1. lead titanium tin oxide (Pb2TiSnO6) in P4mm, under biaxial strain of +2% in the (001) plane: HSEsol calculated band gap E_g 3.01 eV
2. HfSi2O6 in C222, -2.4% biaxial strain in the (100) plane: WC calculated band gap E_g 5.18 eV
3. BiI6Sb, sheet, -1% uniaxial strain along the shortest lattice vector: HSE06 calculated band gap E_g 2.92 eV
4. ordered Mg0.5Hg1.5GeSe4 in C2, under biaxial strain of +1.6% in the (001) plane: HSE06 calculated band gap E_g 1.25 eV
5. Ba2O6SrTe in R-3: r2SCAN calculated band gap E_g 4.25 eV
6. rock salt indium(III) nitride in Fm-3m: r2SCAN calculated band gap E_g 0.18 eV [experiment: InN (wurtzite, P63mc): band gap 0.7 eV (298 K, approximate)]
7. ordered Mg0.4Zn0.6O in Imm2, under biaxial strain of -0.5% in the (001) plane: HSE06@PBE calculated band gap E_g 3.21 eV [experiment: Mg0.4Zn0.6O (alloy, wurtzite, P63mc): optical gap 4.35 eV (film, 298 K, approximate, excitonic absorption edge, barrier layers, optical transmittance)]
8. B4GaP5 in Cm, +3.6% [001]/[010] shear strain: PBE calculated band gap E_g 0.31 eV